Calculated properties

| compound | system | method | average interfacial Rh-H bond length (added atoms to substrate) [Å] |
|---|---|---|---|
| H-adsorbed fcc Rh(110), 1 H atom per simulation cell | surface unit cell of area 123 Å² | r2SCAN meta-GGA | 1.85 |